Calculated properties

r²SCAN+rVV10 predicts that C6H12Cl6N8O2P6 [P-1] has an electrons per atom (filled shells, C 2p) of 3.0, a band centre from the valence band top (filled shells, C 2p) of -4.56 eV, an electrons per atom (filled shells, H 1s) of 0.7, a band centre from the valence band top (filled shells, H 1s) of -4.79 eV, an electrons per atom (filled shells, P 3p) of 1.5 and a band centre from the valence band top (filled shells, P 3p) of -6.21 eV.
r2SCAN predicts that ZrCu7Ga5 [Imm2] has an electrons per atom (filled shells, Zr 4d) of 3.2, a band centre from the Fermi level (filled shells, Zr 4d) of -2.24 eV, an electrons per atom (filled shells, Cu 3d) of 9.7, a band centre from the Fermi level (filled shells, Cu 3d) of -3.43 eV, an electrons per atom (filled shells, Ga 4s) of 1.2 and a band centre from the Fermi level (filled shells, Ga 4s) of -6.74 eV.
r2SCAN gives MgZn6Ga2 [Immm] an electrons per atom (filled shells, Zn 3d) of 10, a band centre from the Fermi level (filled shells, Zn 3d) of -7.93 eV, an electrons per atom (filled shells, Ga 4s) of 1.6, a band centre from the Fermi level (filled shells, Ga 4s) of -6.42 eV, an electrons per atom (filled shells, Ga 4p) of 3.0 and a band centre from the Fermi level (filled shells, Ga 4p) of -4.17 eV.
r2SCAN gives MnIrCuGa [F-43m] an electrons per atom (filled shells, Mn 3d) of 5.6, a band centre from the Fermi level (filled shells, Mn 3d) of -3.05 eV, an electrons per atom (filled shells, Ir 5d) of 8.2, a band centre from the Fermi level (filled shells, Ir 5d) of -3.15 eV, an electrons per atom (filled shells, Cu 3d) of 9.7 and a band centre from the Fermi level (filled shells, Cu 3d) of -3.40 eV.
r2SCAN predicts that Ag12GaSn3 [P4/mmm] has an electrons per atom (filled shells, Ag 4d) of 9.8, a band centre from the Fermi level (filled shells, Ag 4d) of -5.03 eV, an electrons per atom (filled shells, Ga 4s) of 1.5, a band centre from the Fermi level (filled shells, Ga 4s) of -6.31 eV, an electrons per atom (filled shells, Ga 4p) of 2.5 and a band centre from the Fermi level (filled shells, Ga 4p) of -3.28 eV.
r²SCAN+rVV10 predicts that BaSI [C2/m] has an electrons per atom (filled shells, Ba 5p) of 6.0, a band centre from the valence band top (filled shells, Ba 5p) of -12.81 eV, an electrons per atom (filled shells, S 3p) of 4.8, a band centre from the valence band top (filled shells, S 3p) of -2.61 eV, an electrons per atom (filled shells, I 5p) of 5.7 and a band centre from the valence band top (filled shells, I 5p) of -2.22 eV.
r2SCAN gives CaLaPd5Ge2 [P4/mmm] an electrons per atom (filled shells, La 5d) of 2.1, a band centre from the Fermi level (filled shells, La 5d) of -3.11 eV, an electrons per atom (filled shells, La 4f) of 0.2, a band centre from the Fermi level (filled shells, La 4f) of -2.83 eV, an electrons per atom (filled shells, Pd 4d) of 9.3 and a band centre from the Fermi level (filled shells, Pd 4d) of -3.30 eV.
r2SCAN predicts that Hf5Si3N [P6_3/mcm] has an electrons per atom (filled shells, Hf 5d) of 3.0, a band centre from the Fermi level (filled shells, Hf 5d) of -2.71 eV, an electrons per atom (filled shells, Si 3p) of 3.0, a band centre from the Fermi level (filled shells, Si 3p) of -3.16 eV, an electrons per atom (filled shells, N 2p) of 4.1 and a band centre from the Fermi level (filled shells, N 2p) of -4.79 eV.
r²SCAN+U+rVV10 gives KHgCoCl5 [C2/c] an electrons per atom (filled shells, K 3p) of 6.0, a band centre from the valence band top (filled shells, K 3p) of -11.67 eV, an electrons per atom (filled shells, Hg 5d) of 10, a band centre from the valence band top (filled shells, Hg 5d) of -5.44 eV, an electrons per atom (filled shells, Co 3d) of 7.2 and a band centre from the valence band top (filled shells, Co 3d) of -2.87 eV.
r2SCAN gives Rb2Bi(IO3)5 [Aem2] an electrons per atom (filled shells, Rb 4p) of 6.0, a band centre from the valence band top (filled shells, Rb 4p) of -8.43 eV, an electrons per atom (filled shells, Bi 6s) of 1.9, a band centre from the valence band top (filled shells, Bi 6s) of -7.75 eV, an electrons per atom (filled shells, Bi 6p) of 1.2 and a band centre from the valence band top (filled shells, Bi 6p) of -3.83 eV.
r²SCAN+rVV10 gives Tl3SbS3 [R3m] an electrons per atom (filled shells, Tl 6s) of 1.8, a band centre from the valence band top (filled shells, Tl 6s) of -4.31 eV, an electrons per atom (filled shells, Tl 6p) of 1.1, an electrons per atom (filled shells, Sb 5s) of 1.7, a band centre from the valence band top (filled shells, Sb 5s) of -8.40 eV and an electrons per atom (filled shells, Sb 5p) of 2.5.
r2SCAN predicts that Ba3ZnSn3 [C2/m] has an electrons per atom (filled shells, Ba 5p) of 6.0, a band centre from the Fermi level (filled shells, Ba 5p) of -14.31 eV, an electrons per atom (filled shells, Zn 3d) of 10, a band centre from the Fermi level (filled shells, Zn 3d) of -7.60 eV, an electrons per atom (filled shells, Sn 5s) of 1.7 and a band centre from the Fermi level (filled shells, Sn 5s) of -7.27 eV.
r²SCAN+U gives Ca2Mn2Si3O12 [I4_1/acd] an electrons per atom (filled shells, Mn 3d) of 4.7, a band centre from the valence band top (filled shells, Mn 3d) of -4.26 eV, an electrons per atom (filled shells, Si 3p) of 0.9, a band centre from the valence band top (filled shells, Si 3p) of -4.47 eV, an electrons per atom (filled shells, O 2p) of 5.1 and a band centre from the valence band top (filled shells, O 2p) of -2.89 eV.
r²SCAN+rVV10 gives NaPaCl5 [C2/c] an electrons per atom (filled shells, Pa 6d) of 2.0, an electrons per atom (filled shells, Pa 5f) of 1.8, a band centre from the valence band top (filled shells, Pa 5f) of -1.55 eV, an electrons per atom (filled shells, Cl 3p) of 5.4 and a band centre from the valence band top (filled shells, Cl 3p) of -3.98 eV.
r2SCAN gives KAmW2O8 [C2/m] an electrons per atom (filled shells, W 5d) of 3.1, a band centre from the valence band top (filled shells, W 5d) of -5.61 eV, an electrons per atom (filled shells, O 2p) of 4.8 and a band centre from the valence band top (filled shells, O 2p) of -3.89 eV.
r²SCAN+rVV10 predicts that LiSnSbCl6 [P312] has an electrons per atom (filled shells, Sn 5s) of 1.9, a band centre from the valence band top (filled shells, Sn 5s) of -5.00 eV, an electrons per atom (filled shells, Sn 5p) of 1.3, an electrons per atom (filled shells, Sb 5s) of 2.0, a band centre from the valence band top (filled shells, Sb 5s) of -7.73 eV and an electrons per atom (filled shells, Sb 5p) of 1.9.
r2SCAN gives TiGeO4 [Cmmm] an electrons per atom (filled shells, Ti 3d) of 1.9, a band centre from the valence band top (filled shells, Ti 3d) of -3.76 eV, an electrons per atom (filled shells, Ge 4s) of 0.6, a band centre from the valence band top (filled shells, Ge 4s) of -8.12 eV, an electrons per atom (filled shells, Ge 4p) of 0.9 and a band centre from the valence band top (filled shells, Ge 4p) of -5.10 eV.
r2SCAN gives ScRhGa [Pnma] an electrons per atom (filled shells, Ga 4p) of 2.4 and a band centre from the Fermi level (filled shells, Ga 4p) of -2.76 eV.
r²SCAN+rVV10 predicts that Rb2InI3 [C2/m] has an electrons per atom (filled shells, Rb 4p) of 6.0, a band centre from the valence band top (filled shells, Rb 4p) of -10.36 eV, an electrons per atom (filled shells, In 5s) of 2.0, a band centre from the valence band top (filled shells, In 5s) of -2.45 eV, an electrons per atom (filled shells, In 5p) of 0.9 and an electrons per atom (filled shells, I 5p) of 5.6.
r²SCAN+rVV10 gives Cs3La2YSe6 [C2/m] an electrons per atom (filled shells, Se 4p) of 4.9 and a band centre from the valence band top (filled shells, Se 4p) of -1.13 eV.
r2SCAN predicts that Ba2MgIn3 [Fmmm] has an electrons per atom (filled shells, Ba 5p) of 6.0, a band centre from the Fermi level (filled shells, Ba 5p) of -13.96 eV, an electrons per atom (filled shells, In 5s) of 1.4, a band centre from the Fermi level (filled shells, In 5s) of -5.39 eV, an electrons per atom (filled shells, In 5p) of 2.8 and a band centre from the Fermi level (filled shells, In 5p) of -1.63 eV.
r²SCAN+rVV10 gives C8H9Cl2NO4 [P-1] an electrons per atom (filled shells, N 2p) of 3.9, a band centre from the valence band top (filled shells, N 2p) of -7.60 eV, an electrons per atom (filled shells, Cl 3p) of 5.0 and a band centre from the valence band top (filled shells, Cl 3p) of -3.56 eV.
r²SCAN+U predicts that Y3Al3Cr2O12 [Ia-3d] has an electrons per atom (filled shells, Y 4d) of 1.1, a band centre from the valence band top (filled shells, Y 4d) of -3.77 eV, an electrons per atom (filled shells, Al 3p) of 0.7, a band centre from the valence band top (filled shells, Al 3p) of -4.31 eV, an electrons per atom (filled shells, Cr 3d) of 4.1 and a band centre from the valence band top (filled shells, Cr 3d) of -2.06 eV.
r²SCAN+U predicts that MgCo5(P2O7)4 [P1] has an electrons per atom (filled shells, Co 3d) of 6.9, a band centre from the valence band top (filled shells, Co 3d) of -4.78 eV, an electrons per atom (filled shells, P 3p) of 1.1, a band centre from the valence band top (filled shells, P 3p) of -6.06 eV, an electrons per atom (filled shells, O 2p) of 5.0 and a band centre from the valence band top (filled shells, O 2p) of -3.70 eV.
r2SCAN predicts that SrCaPtAu [Amm2] has an electrons per atom (filled shells, Pt 5d) of 9.5, a band centre from the Fermi level (filled shells, Pt 5d) of -2.53 eV, an electrons per atom (filled shells, Au 5d) of 9.8 and a band centre from the Fermi level (filled shells, Au 5d) of -4.93 eV.
r2SCAN gives Li2PuZr2Se6 [C2/m] an electrons per atom (filled shells, Pu 6d) of 2.1, an electrons per atom (filled shells, Pu 5f) of 5.4, a band centre from the Fermi level (filled shells, Pu 5f) of -0.92 eV, an electrons per atom (filled shells, Zr 4d) of 2.7, an electrons per atom (filled shells, Se 4p) of 4.7 and a band centre from the Fermi level (filled shells, Se 4p) of -3.62 eV.
r²SCAN+rVV10 gives Na2InSbSe4 [P2/m] an electrons per atom (filled shells, Se 4p) of 4.8 and a band centre from the valence band top (filled shells, Se 4p) of -2.52 eV.
r2SCAN gives CaPdSi2 [Immm] an electrons per atom (filled shells, Pd 4d) of 9.3, a band centre from the Fermi level (filled shells, Pd 4d) of -4.18 eV, an electrons per atom (filled shells, Si 3p) of 3.1 and a band centre from the Fermi level (filled shells, Si 3p) of -3.17 eV.
r2SCAN gives NiIr2Zn8 [Immm] an electrons per atom (filled shells, Ni 3d) of 9.1, a band centre from the Fermi level (filled shells, Ni 3d) of -1.83 eV, an electrons per atom (filled shells, Ir 5d) of 8.7, a band centre from the Fermi level (filled shells, Ir 5d) of -2.57 eV, an electrons per atom (filled shells, Zn 3d) of 10 and a band centre from the Fermi level (filled shells, Zn 3d) of -7.49 eV.
r2SCAN predicts that BaSrPbO4 [Cmcm] has an electrons per atom (filled shells, O 2p) of 5.2 and a band centre from the valence band top (filled shells, O 2p) of -1.32 eV.
r2SCAN gives ZrMn3Pt12 [P4/mmm] an electrons per atom (filled shells, Zr 4d) of 2.9, a band centre from the Fermi level (filled shells, Zr 4d) of -3.78 eV, an electrons per atom (filled shells, Mn 3d) of 5.5, a band centre from the Fermi level (filled shells, Mn 3d) of -2.89 eV, an electrons per atom (filled shells, Pt 5d) of 9.0 and a band centre from the Fermi level (filled shells, Pt 5d) of -3.48 eV.
r2SCAN gives ZrFe4P2 [P42/mnm] an electrons per atom (filled shells, Zr 4d) of 3.3, a band centre from the Fermi level (filled shells, Zr 4d) of -3.00 eV, an electrons per atom (filled shells, Fe 3d) of 6.8, a band centre from the Fermi level (filled shells, Fe 3d) of -2.73 eV, an electrons per atom (filled shells, P 3p) of 3.9 and a band centre from the Fermi level (filled shells, P 3p) of -5.27 eV.